First-principles data

Formula  Symmetry  Case  Functional  Remark  ΔEf [eV]
MoN  #62  V_N× center, referenced to elemental N  r2SCAN+rVV10 on rescaled r2SCAN geometries  not checked against measurements; the defect's cell may have distorted, which slightly raises its energy  2.32
Pd2Si  #189  V_Pd× center, minimum over inequivalent Pd sites, μ_Pd from pure Pd  RPBE on rescaled r2SCAN geometries  not checked against measurements  1.45